| compound | space group | system | theory | remark | E_surf [J m⁻²] |
|---|---|---|---|---|---|
| (110) L10 NiFe surface | - | thickness t = 5.2 Å | WC | doubtful: it includes the strain energy of another functional's geometry | 2.74 |
| (10-10) TaCu surface | #166 | thickness t = 4.0 Å | GGA-PBE | doubtful: it includes the strain energy of another functional's geometry | 2.00 |
| Au2Cu5 | C2/m | (100) surface, 4.4 Å film | GGA-PBE | doubtful: it includes the strain energy of another functional's geometry | 1.45 |
| (111) Na2Te surface | #225 | thickness t = 16.4 Å | DFT-LDA | - | 0.24 |
| (110) TiIn surface | #123 | thickness t = 8.4 Å | PET-OMAD-S (machine-learned potential) | - | 1.33 |
| (0001) FeRu3 surface | #194 | thickness t = 6.2 Å | GGA-PBEsol | doubtful | 2.97 |
| (010) m-HfO2 surface | - | thickness t = 10.4 Å | r2SCAN meta-GGA | doubtful: it includes the strain energy of another functional's geometry | 2.83 |
| (110) Ru2GaAl surface | #123 | thickness t = 6.3 Å | PET-OMAD-S (machine-learned potential) | - | 2.04 |